{"compound": "ScAl3N4", "space_group": "R3m", "system": "+1.5% biaxial strain in the (0001) plane", "method": "r2SCAN meta-GGA", "computed VBM–CBM gap [eV]": 3.51}
{"compound": "Ca6S5Se", "space_group": "C2/m", "method": "HISS", "computed VBM–CBM gap [eV]": 3.80}